{"formula": "W4S5Te3", "sg": "P3m1", "case": "-1% uniaxial strain along [1-100]", "xc": "PBE+D3(BJ)", "E_strain [meV/atom]": 1.013, "uniaxial stress (tension positive) [GPa]": -1.829}